{"compound": "monoclinic HfO2", "space_group": "P21/c", "system": "F on O's site next to Mg on Hf's site, charge 0, spin 1/2, on the O site with 3 Hf at a mean 2.08 Å, about C1 symmetry, nucleus: O with 1 Mg at 2.17 Å and 2 Hf at 2.17 to 2.23 Å, with the most spin", "method": "DD-PBE0 on HSE06 geometries", "remark": "this charge is never the stable one", "isotropic ¹⁷O hyperfine coupling a [MHz]": -42.1, "axial ¹⁷O hyperfine coupling b (A∥ = a + 2b) [MHz]": -125, "quadrupole coupling eQVzz/h of ¹⁷O [MHz]": -14.8, "net spin on the atom (in its Voronoi cell) [electrons]": 0.847}
{"compound": "alpha-Al2O3", "space_group": "R-3c", "system": "Pd on Al's site, charge -1, spin 1, about C3 symmetry, nucleus: O with 4 Al at 1.85 to 1.99 Å, 4.77 Å from the atom with the most spin, mean of 3 alike", "method": "HSE06", "isotropic ¹⁷O hyperfine coupling a [MHz]": -1.25, "axial ¹⁷O hyperfine coupling b (A∥ = a + 2b) [MHz]": -0.46, "quadrupole coupling eQVzz/h of ¹⁷O [MHz]": 2.78, "field-gradient asymmetry η": 0.45, "net spin on the atom (in its Voronoi cell) [electrons]": 0.005, "net p spin on the atom (in its PAW sphere) [electrons]": 0.003}